crystal; system; theory; remark; energy to move an interstitial solute from bulk WSi2 to the free surface, solute as found on cleavage (negative if bound) [eV]
interstitial B at the (114)[1-10] symmetric tilt grain boundary in C11b WSi2; one solute per 0.82 nm² of boundary area; r²SCAN; not checked against measurements; -2.49